PET-OMat-S (machine-learned potential) gives Sn₄Ge₇C in P3m1, no. 156 a compression modulus of 47 GPa.

B3LYP gives RbCl₂F in P4/mmm, no. 123 a compression modulus of 16 GPa.